Within r²SCAN+rVV10, trigonal InB₃N₃Sb (space group #156) is found to have a calculated band gap of 0.00 eV. Within rev-vdW-DF2, rhombohedral Sb₈S₉ (space group #166) (uniaxial strain ε = -1.6% along [11̄00]) is found to have a calculated band gap of 0.00 eV. trigonal HfTi₃Sn₂ (space group #164) (43% unlike-species pairs, P3̄m1 ordering) was studied in optB88-vdW (remark: doubtful: it includes the strain energy of another functional's geometry), where its energy relative to the P-6m2 order equals -6.056 meV/atom. Within PET-MAD-S 1.6 (machine-learned potential), Pb2HgSn3S6 (space group C2/m) is found to have a lowest optical phonon at the zone centre (negative if imaginary) of 28.06 cm⁻¹. Within r²SCAN+rVV10, monoclinic MnPSe₄ (space group #12) is found to have a density of states within about 0.2 eV of the Fermi level of 0.269 states/eV per atom, a spin polarisation near the Fermi level of -4.82 % and a largest spin moment on one atom of 3.021 μB. monoclinic Ag₄Fe₂Sn₂Se₇S (space group #6) (at 2 GPa) was studied in OFR2, where its calculated smallest direct gap equals 0.442 eV. Within rVV10, VSeTe (space group P3m1) is found to have a volume of 23.8 Å³/atom. Within r²SCAN, monoclinic Ba₂Sc₂O₅ (space group #12) is found to have a mean distance from the Ba site to its 7 nearest neighbours of 2.820 Å. Within MS1, tetragonal MgPb₃S₂SeTe (space group #107) (uniaxial strain ε = -0.8% along [110]) is found to have an onset of strong absorption (10 per μm) of 1.603 eV, a reflectance at 589 nm of 45.91 %, a refractive index at 589 nm of 4.620, an extinction coefficient at 589 nm of 1.607, a refractive index at 193 nm of 1.244 and an extinction coefficient at 193 nm of 1.864. trigonal Ni₂AuSn₂ (space group #156) was studied in PET-OMat-S (machine-learned potential), where its elastic constant C44 equals 31.70 GPa, its Poisson's ratio (Hill average) equals 0.369, its longitudinal speed of sound in a polycrystal equals 3.890 km/s, its transverse speed of sound in a polycrystal equals 1.770 km/s and its elastic Debye temperature equals 229.2 K. tetragonal CeRu₂As₂ (space group #139) was studied in GGA-PBEsol (remark: doubtful), where its density of states within about 0.2 eV of the Fermi level equals 1.755 states/eV per atom. Within SevenNet-l3i5 (machine-learned potential), Co2InAg3Au4 (space group Amm2) (remark: not the ground state) is found to have a lowest optical phonon at the zone centre (negative if imaginary) of -35.87 cm⁻¹.